First-principles data

(100)-oriented BaO₄W-II surface; r2SCAN meta-GGA; surface energy per unit area: 0.45 J/m2
LiS₂Y in R3̄m; the study of doping limits (r²SCAN+rVV10, against HSE06's band edges); p-type dopability limit above the valence band edge: 0.84 eV; EC − EF at the n-type doping limit: -0.38 eV
In₂S₃Si in P1̄; HSE06 hybrid DFT; theoretical smallest valence-to-conduction band separation at the same k-point: 2.08 eV; theoretical SOC-corrected band gap: 1.78 eV
YCu2Te3 in C2/m; r²SCAN+rVV10; crystallographic density Dx: 6.43 g cm⁻³; decomposition energy ΔEd (compound minus competing phases): 61 meV per atom; atomisation energy per atom: 4.04 eV atom⁻¹
(001)-oriented CoMn₂Pb₃ surface in Cmmm, slab: large; learned potential, on a structure that it relaxed and DFT didn't; oxygen adsorption energy predicted by a machine-learning interatomic potential on a structure optimised by the potential rather than by DFT: -0.82 eV
Sr2PtGe in Cmcm, (100) surface; RPBE; CO adsorption energy using the revised PBE functional of Hammer, Hansen and Nørskov: -0.78 eV
YPt5Si3 in Cmcm; r2SCAN meta-GGA; theoretical E_gap: 0.00 eV
AlCo₂₈ in I4̄3m, Nb at infinite dilution; r2SCAN meta-GGA; dilute heat of solution of Nb: -0.58 eV; Nb dissolution enthalpy under solute-saturated conditions: 0.17 eV; relaxation volume of the Nb solute: 3.7 Å³
WMoO4 in P-1; r²SCAN+rVV10; ΔEf: -2.17 eV atom⁻¹
CaGa₂O₄ in Pna2₁; r2SCAN meta-GGA; ΔEf: -2.46 eV atom⁻¹
NaNi₂Se₂ in P3̄m1, spin polarization neglected; r2SCAN meta-GGA; crystallographic density Dx: 5.54 g cm⁻³; atomisation energy per atom: 3.63 eV atom⁻¹; DOS(EF): 0.555 per eV per atom
Li₇O₁₆W₅ in P1̄; r²SCAN+U; rigidity modulus: 46 GPa; elastic modulus (E): 117 GPa
CaLiSb in F4̄3m; r2SCAN meta-GGA; net magnetic moment μ: 0.00 μB per atom
gamma-brass Ni₂Zn₁₁; r2SCAN meta-GGA; theoretical E_gap: 0.00 eV
ordered Hg₀.₂Zn₀.₈S in R3m; r²SCAN+rVV10; splitting between the top two valence bands at the VBM: 0.00 eV; minimum energy spacing between the highest and second-highest valence bands near the band edge: 0.00 eV; splitting between the spin-up and spin-down valence band maxima: 0.00 eV
(110)-oriented AlBe₄Ir surface in F4̄3m; band alignment in G0W0 (on r²SCAN's bands) (remark: a learned potential puts a cut that couldn't be used 0.39 J/m² lower); IP (G0W0): 5.31 eV; depth of the G0W0 conduction band minimum below the vacuum level at the most stable surface: 4.19 eV